DFT results

CsI in Fm-3m; r²SCAN; conduction-band effective mass: 0.36 m_e; vs experimental value: CsI (CsCl type, Pm-3m): electron mass = 0.96 m_e (polaron mass)
WCd2ZnN4 in No. 7, +0.75% biaxial strain in the (001) plane; r²SCAN; conduction-band effective mass: 0.75 m_e